1. TiCoSi in P-62m, +2.4% uniaxial strain along [11-20]: r2SCAN calculated band gap 0.00 eV
2. Ca$_{2}$AsPS$_{6}$ in R3, (0001) plane strained biaxially by -0.5%: r2SCAN+D3(BJ) lowest optical phonon at the zone centre (negative if imaginary) 40.36 cm⁻¹
3. InCuPt$_{2}$ in I4/mmm: HSE06 calculated band gap 0.00 eV
4. HfZrRu2Bi2 in P-4m2: r2SCAN+SOC density of states within about 0.2 eV of the Fermi level 1.176 states/eV per atom
5. GaRh$_{7}$ in Fm$\bar{3}$m: r2SCAN+SOC density of states within about 0.2 eV of the Fermi level 1.000 states/eV per atom
6. In4GaP5 in I-4, -1.5% uniaxial strain along [100]: r2SCAN (remark: without LO-TO splitting) top optical phonon 357 cm⁻¹
7. Mg$_{2}$Cu$_{2}$Sr$_{3}$P$_{4}$ in P$\bar{3}$m1: r2SCAN+SOC hole mass (harmonic mean over directions) 0.243 m_e
8. InHg$_{2}$KSe$_{4}$ in I222, applied [100]–[010] shear of +3%: HSE06 calculated band gap 2.22 eV
9. CsLiCdS2 in P3m1: WC mean electron mass 0.21 electron masses
10. Ba2SrZnS4 in Cmmm: LDA energy of formation -1.79 eV per atom
11. Ni$_{4}$ZrHfB$_{4}$ in Cmmm, applied [001]–[010] shear of +1.2%: PBEsol lowest optical phonon at the zone centre (negative if imaginary) 147.0 cm⁻¹
12. Ti$_{2}$SeO in P$\bar{6}$2m: r2SCAN (remark: doubtful: the cell and its end members may not have kept one structure) energy of mixing from TiO and TiSe in the P-6m2 structure 478.5 meV/atom
13. In$_{2}$AlLaO$_{6}$ in R$\bar{3}$: TM mean electron mass 0.37 electron masses
14. CuCsC$_{2}$ in P4/mmm: HSE06 energy of formation 0.23 eV per atom
15. Y$_{2}$TeSeF$_{2}$ in C2/m: r2SCAN+D3(BJ)-ATM energy of formation -3.02 eV per atom
16. Zn$_{3}$CdSe$_{3}$Te in R3m: mTASK mean electron mass 0.16 electron masses